First-principles data

Compound  Symmetry  Case  observed  Theory  Result
ordered WS1.5Se0.5  No. 156  -  -  HSE06@PBE  computed largest energy gap near the Fermi level 1.429 eV; computed HOMO-LUMO gap 1.429 eV
InAl2P2As  No. 44  (100) face, film thickness 8.0 Å  -  DFT (PBE)  EA 4.20 eV
In4TeSe2S  P3m1  neutral In vacancy (site 1 of 4), 32-atom cell, from the pure elements  -  PBE+D3(BJ)  E_form 2.74 eV
elemental cadmium (Cd)  No. 139  (001) face, film thickness 13.0 Å  Cd (phase not stated): mean surface energy = 0.675 J/m² (563 to 573 K)  r2SCAN meta-GGA  surface energy γ 0.87 J m-2